monoclinic Pd4AuIn (C2/m), +0.8% biaxial strain in the (001) plane by DFT (r2SCAN) -> longest In–neighbour distance in the first coordination sphere 2.867 angstrom, out-of-plane strain normal to (001) -1.077 %